Calculated properties

formula, symmetry, system, theory, result, experiment
tetragonal copper cadmium germanium selenide, -, "Cr-for-Cd substitution, on 1 of 4 sublattice sites", DFT (r2SCAN), "lattice parameter along the a axis 5.780 Å; length of lattice vector c 10.94 Å; doped-site bond distance d_avg, averaged over the 4 nearest neighbours 2.535 Å; change in cell volume per atom -1.036 %", -
Pb4SnS3Se2, Cm, "(010) surface, 8.4 Å film", hybrid DFT (HSE06), calculated E_g^dir 1.862 eV, -
CoRuV₆, #200, "Ni-for-Co substitution, on 1 of 4 sublattice sites", DFT (r2SCAN), "near-Fermi-level density of states (DOS, window half-width ≈ 0.4 eV) 0.854 states/eV per atom", -
(110) In₂AsSb surface, #26, thickness t = 11.6 Å, DFT (r2SCAN), average distance from each atom to its closest neighbor 2.670 Å; distance between the top and bottom atomic planes of the slab 9.840 Å; minimum distance between any two atoms 2.556 Å, -
(112̄0) Sn₃TiSr surface, #194, thickness t = 13.8 Å, hybrid DFT (HSE06), "near-Fermi-level density of states (DOS, window half-width ≈ 0.2 eV) 0.432 states/eV per atom", -
VTi₄C₂N₃, #160, "Sn-for-Ti substitution (site 1 of 4), on 1 of 16 sublattice sites", PBEsol+DMFT, largest persistent d-electron local moment in the paramagnet 0.431 Bohr magnetons; maximum instantaneous local moment of a d shell 1.850 Bohr magnetons, -
molybdenum hemicarbide, #58, -, PET-OMat-S (machine-learned potential), E_form -0.2 eV atom⁻¹, Mo2C (phase not stated): formation enthalpy = -10.9 kcal/mol (298 K)
Cd₃MgSeTe₃, #156, -, hybrid DFT (HSE06), average volume per atom 33 Å³ per atom, -